r2SCAN meta-GGA run on trigonal BaZn2F6(10-10) slab (space group P-31m), top layer half a layer of BaF2, then Zn finished: height of occupied surface states above the valence-band maximum (VBM) = 0.19 eV, tensile surface stress τ averaged over in-plane directions = 0.0 N/m
r2SCAN meta-GGA run on monoclinic Sr2InNbO6(010) slab (space group P21/c), top layer O, then O finished: height of occupied surface states above the valence-band maximum (VBM) = 0.61 eV, surface LUMO depth below the bulk conduction band minimum = 1.10 eV, tensile surface stress τ averaged over in-plane directions = -0.2 N/m
r2SCAN meta-GGA run on yavapaiite-type BaGe(PO4)2(001) slab, top layer half a layer of Ba, then O finished: height of occupied surface states above the valence-band maximum (VBM) = 0.30 eV, tensile surface stress τ averaged over in-plane directions = -0.6 N/m
r2SCAN+rVV10 run on monoclinic C6H15NO8(101) slab (space group P21), top layer H (out of 3 H), then HO, H, O, 2 H (out of 3 H) and N finished: height of occupied surface states above the valence-band maximum (VBM) = 0.27 eV, tensile surface stress τ averaged over in-plane directions = 0.2 N/m
r2SCAN+U run on monoclinic BaCaCrF7(001) slab (space group P2/c), top layer 3 F, then Ba finished: height of occupied surface states above the valence-band maximum (VBM) = 0.23 eV, tensile surface stress τ averaged over in-plane directions = 0.9 N/m
r2SCAN meta-GGA run on orthorhombic BaP10(110) slab (space group Cmc21), top layer P, then P and P finished: height of occupied surface states above the valence-band maximum (VBM) = 0.36 eV, surface LUMO depth below the bulk conduction band minimum = 0.30 eV, tensile surface stress τ averaged over in-plane directions = 0.8 N/m
r2SCAN meta-GGA run on orthorhombic Ga2SnO4(010) slab (space group Ama2), top layer half a layer of O, then Sn finished: height of occupied surface states above the valence-band maximum (VBM) = 0.37 eV, surface LUMO depth below the bulk conduction band minimum = 0.28 eV, tensile surface stress τ averaged over in-plane directions = -0.5 N/m
r2SCAN meta-GGA run on YAP (YAlO3), (001) surface plane, top layer 2 O, then O finished: height of occupied surface states above the valence-band maximum (VBM) = 0.48 eV, surface LUMO depth below the bulk conduction band minimum = 1.66 eV, tensile surface stress τ averaged over in-plane directions = 2.8 N/m
r2SCAN+U run on Mo8O23 (space group P2/c), (001) surface, ending in half a plane of O over MoO, half a plane of O and 2 O finished: height of occupied surface states above the valence-band maximum (VBM) = 0.11 eV, tensile surface stress τ averaged over in-plane directions = 0.4 N/m
r2SCAN meta-GGA run on Ba3CaNb2O9 (space group P-3m1), (10-10) surface, ending in half a plane of BaCaO over 2 O finished: height of occupied surface states above the valence-band maximum (VBM) = 0.13 eV, tensile surface stress τ averaged over in-plane directions = 0.6 N/m
r2SCAN+U run on O3-NaCrO2(10-11) slab (space group R-3m), top layer half a layer of Na, then O finished: height of occupied surface states above the valence-band maximum (VBM) = 0.37 eV, surface LUMO depth below the bulk conduction band minimum = 0.76 eV, tensile surface stress τ averaged over in-plane directions = 0.7 N/m
r2SCAN meta-GGA run on rhombohedral ordered Ga0.25Al1.75O3(10-11) slab (space group R-3), top layer 4 O, then GaAl3 finished: height of occupied surface states above the valence-band maximum (VBM) = 0.67 eV, surface LUMO depth below the bulk conduction band minimum = 1.33 eV, tensile surface stress τ averaged over in-plane directions = 0.9 N/m